SrGa2As2 (P2/m): theory against experiment

Density: calculated: r2SCAN+rVV10 5.2 g/cm³; HSE 5.11 g/cm³; r²SCAN 5.13 g/cm³ | expt.: 5.175 g/cm³ (monoclinic, 200 K, X-ray density)